monoclinic B2O4Sr (space group P21/c, No. 14), at 300 K; r2SCAN; lattice thermal conductivity along the a axis within a single 100 nm grain: 3.8 W m-1 K-1; κL along b in a single 100 nm grain: 5.6 W m-1 K-1; single-grain lattice thermal conductivity κl (c axis, 100 nm grain): 7.4 W m-1 K-1